a bilayer of PtSSe (Se-Pt-S from the bottom) on PtSe2 sliding from AbC AcB to AbC BaC stacking, sites lettered from the bottom, anions in capitals, strained to a common lattice by HSE06-D3(BJ) on r²SCAN+rVV10 geometries (remark: not checked against measurements) => change in the electrostatic potential step (vacuum above minus below) -163.7 mV, switchable 2D polarization (half the magnitude of the change in the vertical dipole per area) 0.725 pC/m